Simulation summary

At the PBE+U level, RbCrS2O6 (P6_3mc) shows an E_form of -1.97 eV atom⁻¹.

At the PET-OMAD-S (machine-learned potential) level, Cs2Sn2Cl3Br3 (P-4m2) shows an E_form of -1.40 eV atom⁻¹.

At the DFT-PBE level, Li2SrMgP2O8 (P-3) shows an E_form of -2.65 eV atom⁻¹.

According to PBE+U, NiZrNb2O8 (P2) has an E_form of -2.96 eV atom⁻¹.